First-principles data

DFT-HSE06 gives substitutional Zr on the Hf site adjacent to Cu at an interstitial site in monoclinic HfO2 (charge +2, spin 1/2, about C1 symmetry, nucleus: Zr with 7 O at 2.04 to 2.26 Å, part of the defect, 3.8 Å from the atom with the most spin) a net spin on the atom (in its Voronoi cell) of 0.002 electrons and a net d spin on the atom (in its PAW sphere) of 0.001 electrons.

DD-PBE0 on HSE06 geometries predicts that Al on Si's site next to F on C's site in 4H-SiC (P63mc) (4H polytype, charge +1, spin 1/2, on the hexagonal site of Si and the quasi-cubic site of C, about Cs symmetry, nucleus: Si with 4 C at 1.87 to 1.91 Å, 2.89 Å from the atom with the most spin, mean of 2 alike) (remark: this charge is never the stable one) has a net spin on the atom (in its Voronoi cell) of 0.015 electrons.